Simulation summary

hexagonal ZrO, strained +5.4% in shear between [0001] and [1-100] by r²SCAN => mean nearest-neighbour distance 2.164 angstrom, minimum distance from O to its nearest neighbors 2.142 angstrom, d_max from O to its first coordination shell 2.323 angstrom
Cs₂KCl₃ in P-3m1, using the Cs₂KBr₃ cell parameters by HSE => mean nearest-neighbour distance 3.531 angstrom, mean distance between the chlorine site and the 6 closest atoms 3.563 angstrom
4Hb-TaS₂, (0001) plane strained biaxially by +1%, remaining dimensions unchanged by r2SCAN+D3(BJ) => mean nearest-neighbour distance 2.472 angstrom, minimum distance from S to its nearest neighbors 2.466 angstrom, d_max from S to its first coordination shell 2.478 angstrom
TaZnAl in P4/nmm, using the TaAuAl cell parameters by r²SCAN => mean nearest-neighbour distance 2.786 angstrom, mean distance between the zinc site and the 10 closest atoms 2.835 angstrom
AgCu₂Al₄ in I4/mmm, using the RhCu₂Al₄ cell parameters by r²SCAN => mean nearest-neighbour distance 2.542 angstrom, mean distance between the silver site and the 8 closest atoms 2.542 angstrom
AgAl₇ in C2/m, using the CuAl₇ cell parameters by r²SCAN => mean nearest-neighbour distance 2.770 angstrom, mean distance between the silver site and the 12 closest atoms 2.790 angstrom
Ba₂CuAu in P6₃/mmc, uniaxial [1-100] strain of +1.5%, laterally clamped by r²SCAN => mean nearest-neighbour distance 3.023 angstrom, minimum distance from Au to its nearest neighbors 2.681 angstrom, d_max from Au to its first coordination shell 2.698 angstrom
CsTlO₂ in R-3m, (0001) plane strained biaxially by -2.25%, remaining dimensions unchanged by r²SCAN => mean nearest-neighbour distance 2.481 angstrom, minimum distance from Tl to its nearest neighbors 2.320 angstrom, d_max from Tl to its first coordination shell 2.320 angstrom
MnS in Cmc2₁, using the MnSe cell parameters by GGA-PBEsol => mean nearest-neighbour distance 2.442 angstrom, mean distance between the sulfur site and the 4 closest atoms 2.466 angstrom
CdZnS₂ in P-4m2, uniaxial [001] strain of +1.6%, laterally clamped by r²SCAN => mean nearest-neighbour distance 2.411 angstrom, minimum distance from Zn to its nearest neighbors 2.367 angstrom, d_max from Zn to its first coordination shell 2.367 angstrom
Na2In2OSe3 in C2, on the lattice of Na2Ga2OSe3 by r²SCAN => mean nearest-neighbour distance 2.275 angstrom, d_avg (In site to first-shell neighbours) 2.054 angstrom
FeSi₂ in Fm-3m, (001) plane strained biaxially by +3.6%, remaining dimensions unchanged by r²SCAN => mean nearest-neighbour distance 2.370 angstrom, minimum distance from Si to its nearest neighbors 2.370 angstrom, d_max from Si to its first coordination shell 2.370 angstrom
Pt6Al2B in Fm-3m, on the lattice of Rh6Al2B by r²SCAN => mean nearest-neighbour distance 2.172 angstrom, d_avg (Pt site to first-shell neighbours) 2.004 angstrom
Ca₅OSe₄ in I-4m2, using the Cd₅OSe₄ cell parameters by HSE => mean nearest-neighbour distance 2.544 angstrom, d_avg (Ca site to first-shell neighbours) 2.575 angstrom
In₂GaAsBi₂ in Imm2, using the In₂GaAsSb₂ cell parameters by r²SCAN => mean nearest-neighbour distance 2.603 angstrom, mean distance between the bismuth site and the 4 closest atoms 2.801 angstrom
TiNbAl₄ in F-43m, using the LuNbAl₄ cell parameters by GGA-PBEsol => mean nearest-neighbour distance 2.773 angstrom, mean distance between the titanium site and the 16 closest atoms 3.112 angstrom
GeS₂ in I-42d, (001) plane strained biaxially by +3%, remaining dimensions unchanged by HSE => mean nearest-neighbour distance 2.234 angstrom, minimum distance from Ge to its nearest neighbors 2.234 angstrom, d_max from Ge to its first coordination shell 2.234 angstrom
Hf₅ZrO₃ in P31m by r²SCAN (remark: doubtful) => mean nearest-neighbour distance 2.287 angstrom
Cd₃Zn₂STe₄ in Cm, (010) plane strained biaxially by -3.6%, remaining dimensions unchanged by HSE => mean nearest-neighbour distance 2.556 angstrom, minimum distance from Te to its nearest neighbors 2.597 angstrom, d_max from Te to its first coordination shell 2.775 angstrom
Cd2GeO4 in C2/m, on the lattice of Cd2HfO4 by r²SCAN => mean nearest-neighbour distance 2.003 angstrom, mean distance between the germanium site and the 6 closest atoms 2.000 angstrom
Hf₂PtSe₆ in R-3, using the Hf₂ZrSe₆ cell parameters by r2SCAN+D3(BJ) => mean nearest-neighbour distance 2.587 angstrom, mean distance between the platinum site and the 6 closest atoms 2.560 angstrom
InSe in C2/m, (100) plane strained biaxially by +1.5%, remaining dimensions unchanged by HSE06+D3 => mean nearest-neighbour distance 2.673 angstrom, minimum distance from In to its nearest neighbors 2.673 angstrom, d_max from In to its first coordination shell 2.799 angstrom
CsCl-type RuSi in Pm-3m, +1.12% shear strain between [110] and [001] by r²SCAN => mean nearest-neighbour distance 2.509 angstrom, minimum distance from Ru to its nearest neighbors 2.509 angstrom, d_max from Ru to its first coordination shell 2.536 angstrom
delafossite AgAlO₂ in R-3m, (0001) plane strained biaxially by +1%, remaining dimensions unchanged by r²SCAN => mean nearest-neighbour distance 1.975 angstrom, minimum distance from O to its nearest neighbors 1.929 angstrom, d_max from O to its first coordination shell 2.114 angstrom
HfS₃ in P2₁/m, uniaxial [010] strain of -4.5%, laterally clamped by r2SCAN+D3(BJ) => mean nearest-neighbour distance 2.308 angstrom, minimum distance from Hf to its nearest neighbors 2.545 angstrom, d_max from Hf to its first coordination shell 2.692 angstrom
Sn₃Ge₈Pb in P3m1, (11-20) plane strained biaxially by -2.25%, remaining dimensions unchanged by r²SCAN => mean nearest-neighbour distance 2.525 angstrom, minimum distance from Sn to its nearest neighbors 2.576 angstrom, d_max from Sn to its first coordination shell 2.623 angstrom
KCuO in I4/mmm, (001) plane strained biaxially by +3%, remaining dimensions unchanged by HSE => mean nearest-neighbour distance 2.154 angstrom, minimum distance from Cu to its nearest neighbors 1.838 angstrom, d_max from Cu to its first coordination shell 1.838 angstrom
TiSb₂Rh₉ in P-3m1, using the TiV₂Rh₉ cell parameters by r²SCAN => mean nearest-neighbour distance 2.651 angstrom, mean distance between the antimony site and the 12 closest atoms 2.686 angstrom
cadmoselite (CdSe), (11-20) plane strained biaxially by -1.5%, remaining dimensions unchanged by r²SCAN => mean nearest-neighbour distance 2.630 angstrom, minimum distance from Se to its nearest neighbors 2.630 angstrom, d_max from Se to its first coordination shell 2.635 angstrom
ScAlO₃ in Pmc2₁, using the YAlO₃ cell parameters by r²SCAN => mean nearest-neighbour distance 1.897 angstrom, mean distance between the scandium site and the 8 closest atoms 2.332 angstrom
NaCa2CsCl6 in R3, on the lattice of NaSr2CsCl6 by r²SCAN => mean nearest-neighbour distance 2.869 angstrom, mean distance between the calcium site and the 6 closest atoms 2.804 angstrom
RaInO₆I in P312, using the RaAlO₆I cell parameters by r²SCAN => mean nearest-neighbour distance 1.972 angstrom, mean distance between the indium site and the 6 closest atoms 2.085 angstrom